First-principles data

first transition state in the aqueous cleavage of the Si-O bond of SiF3-OSi(OSiH3)3 (a cluster model of SiO2) by acid hydrolysis with H3O⁺, 3 further explicit waters, etchant at 1 mol/L, associative path; at this point: Si-O forms by ωB97M-V/SMD//B3LYP-D4 => Si-O Wiberg bond order (bond to the leaving group) 0.73, intrinsic atomic orbital charge on the central Si 2.09 e, intrinsic atomic orbital charge on the leaving O -1.01 e, Si-O Wiberg bond order (forming bond) 0.22
the first transition state in the aqueous cleavage of the Si-O bond of SiF3-OSi(OH)3 (a cluster model of SiO2) by HF2⁻, 3 further explicit waters, etchant at 1 mol/L, associative path; at this point: Si-F forms and H transfer by ωB97M-V/SMD//B3LYP-D4 => Si-O Wiberg bond order (bond to the leaving group) 0.77, intrinsic atomic orbital charge on the central Si 2.09 e, intrinsic atomic orbital charge on the leaving O -1.02 e, Si-F Wiberg bond order (forming bond) 0.18
TS1 for Si-O cleavage of Si(OSiH3)(OH)F-OSiH3 (SiO2 cluster model) by aqueous F⁻, 3 further explicit waters, etchant at 1 mol/L, associative path; at this point: Si-F forms by ωB97M-V/SMD//B3LYP-D4 => Si-O Wiberg bond order (bond to the leaving group) 0.72, intrinsic atomic orbital charge on the central Si 1.96 e, intrinsic atomic orbital charge on the leaving O -1.02 e, Si-F Wiberg bond order (forming bond) 0.15
first intermediate in the aqueous cleavage of the Si-O bond of Si(OH)3-OAs(OH)2 (a cluster model of arsenic-doped oxide) by HF2⁻, 3 further explicit waters, etchant at 1 mol/L, associative path; at this point: adduct by ωB97M-V/SMD//B3LYP-D4 => Si-O Wiberg bond order (bond to the leaving group) 0.68, intrinsic atomic orbital charge on the central Si 1.88 e, intrinsic atomic orbital charge on the leaving O -0.97 e, Si-F Wiberg bond order (new bond) 0.44
the second intermediate in the aqueous cleavage of the Si-O bond of Si(OSiH3)2(OCH3)-OSiH3 (a cluster model of SiO2) by HF with H3O⁺, 3 further explicit waters, etchant at 1 mol/L, its parts already together, associative path; at this point: adduct by ωB97M-V/SMD//B3LYP-D4 => Si-O Wiberg bond order (bond to the leaving group) 0.31, intrinsic atomic orbital charge on the central Si 1.93 e, intrinsic atomic orbital charge on the leaving O -0.83 e, Si-F Wiberg bond order (new bond) 0.55
second transition state in the aqueous cleavage of the Si-O bond of Si(OH)2-O in the ring Si(OH)2O(SiH2O)4 (a cluster model of SiO2) by water, 3 further explicit waters, in pure water, associative path; at this point: 2 H transfers by ωB97M-V/SMD//B3LYP-D4 => Si-O Wiberg bond order (bond to the leaving group) 0.53, intrinsic atomic orbital charge on the central Si 1.87 e, intrinsic atomic orbital charge on the leaving O -1.03 e
intermediate in the aqueous cleavage of the Si-O bond of Si(OCH2CH3)3-OCH2CH3 by acid hydrolysis with H3O⁺, 3 further explicit waters, etchant at 1 mol/L, associative path; at this point: adduct by ωB97M-V/SMD//B3LYP-D4 => Si-O Wiberg bond order (bond to the leaving group) 0.43, intrinsic atomic orbital charge on the central Si 1.86 e, intrinsic atomic orbital charge on the leaving O -0.56 e
first transition state in the aqueous cleavage of the Si-O bond of Si(OH)2-O in the ring Si(OH)2O(Si(OH)2O)3 (a cluster model of SiO2) by water, 3 further explicit waters, in pure water, associative path; at this point: Si-O forms by ωB97M-V/SMD//B3LYP-D4 => Si-O Wiberg bond order (bond to the leaving group) 0.64, intrinsic atomic orbital charge on the central Si 1.92 e, intrinsic atomic orbital charge on the leaving O -1.02 e, Si-O Wiberg bond order (forming bond) 0.20